PtAg6F12 (R-3, no. 148) by r2SCAN meta-GGA → ρ 6.28 g/cc, energy relative to the most stable decomposition products -3 meV atom⁻¹, energy of cohesion 3.12 eV atom⁻¹, electronic DOS g(EF) 0.39 per eV per atom
Mo2ScK2O8F (P42/m, no. 84) by r2SCAN+U+rVV10 → ρ 2.41 g/cc